GaAl<sub>2</sub>B<sub>2</sub>As<sub>5</sub> [#160] by TPSS (remark: doubtful: it includes the strain energy of another functional's geometry) => E<sub>f</sub> -0.07 eV atom⁻¹
BaSrH<sub>3</sub>Br [#12] by r2SCAN+D3(BJ) => E<sub>f</sub> -1.22 eV atom⁻¹
Zn2Sb [P63/mmc] by LDA => E<sub>f</sub> 0.15 eV atom⁻¹
ZnGa3Al4 [Imm2] by PBEsol => E<sub>f</sub> 0.05 eV atom⁻¹
Li<sub>4</sub>Pd<sub>4</sub>Ge [#139] by PBEsol => E<sub>f</sub> -0.46 eV atom⁻¹
W<sub>2</sub>VMoC<sub>4</sub> [#160] by BEEF-vdW => E<sub>f</sub> 0.04 eV atom⁻¹
Ga5PSb4 [R3m] by r²SCAN => E<sub>f</sub> -0.24 eV atom⁻¹
Tl<sub>3</sub>BiS<sub>4</sub> [#139] by PET-MAD-S 1.6 (machine-learned potential) => E<sub>f</sub> -0.39 eV atom⁻¹
KInSi [#187] by r²SCAN => E<sub>f</sub> -0.11 eV atom⁻¹
CrTiWN<sub>3</sub> [#156] by r2SCAN+rVV10 => E<sub>f</sub> -0.92 eV atom⁻¹
BaSi2 [P63mc] by SOGGA => E<sub>f</sub> -0.37 eV atom⁻¹; vs lab value: BaSi2 (Pnma): formation enthalpy = -0.529 eV/atom (298 K)
InGa<sub>6</sub>P<sub>5</sub>As<sub>2</sub> [#160] by PET-OMat-S (machine-learned potential) => E<sub>f</sub> -0.34 eV atom⁻¹
CdZn<sub>2</sub>S<sub>2</sub>Se [#44] by PBEsol => E<sub>f</sub> -0.71 eV atom⁻¹
La<sub>2</sub>H<sub>2</sub>Te<sub>2</sub>SeS [#6] by MS1 => E<sub>f</sub> -1.15 eV atom⁻¹
SrYRu2Ge2 [P4mm] by PBEsol => E<sub>f</sub> -0.57 eV atom⁻¹
Na<sub>6</sub>OPo<sub>2</sub> [#164] by rev-vdW-DF2 (remark: doubtful: it includes the strain energy of another functional's geometry) => E<sub>f</sub> -0.97 eV atom⁻¹
LaCu<sub>2</sub>Al [#194] by r2SCAN+D3(BJ)-ATM => E<sub>f</sub> -0.32 eV atom⁻¹
Ni2AgGa [I4/mmm] by r2SCAN-L => E<sub>f</sub> -0.06 eV atom⁻¹
ZnIn<sub>2</sub>PbCl<sub>6</sub> [#146] by HSE06 => E<sub>f</sub> -1.06 eV atom⁻¹
TiIrCu [#63] by AM05 (remark: doubtful: it includes the strain energy of another functional's geometry) => E<sub>f</sub> -0.48 eV atom⁻¹
HfPdNiAl [#216] by SevenNet-l3i5 (machine-learned potential) => E<sub>f</sub> -0.72 eV atom⁻¹
SrTaNO2 [I4cm] by HSE06 => E<sub>f</sub> -2.46 eV atom⁻¹
TiW<sub>6</sub> [#166] by MACE-MPA-0 (machine-learned potential) => E<sub>f</sub> -0.08 eV atom⁻¹
W<sub>3</sub>Ta<sub>2</sub>C<sub>5</sub> [#187] by SevenNet-0 (machine-learned potential) => E<sub>f</sub> -0.12 eV atom⁻¹